Compound	Space group	Method	Static dielectric constant	observed
NaCl-type potassium bromide	-	revPBE	6.7	static permittivity = 4.66 (long-wave electrical value)
BaSm2ZnO5	Pnma	r2SCAN0	20.0	static permittivity = 19.5 (ceramic, microwave frequency)
columbite-type calcium metaniobate	-	r2SCAN+D3	18.5	static permittivity = 22.8 (298 K, component 11, at 5-500 kHz)
perovskite potassium trifluoromagnesate	Pm3̄m	r2SCAN+rVV10	6.0	static permittivity = 5.98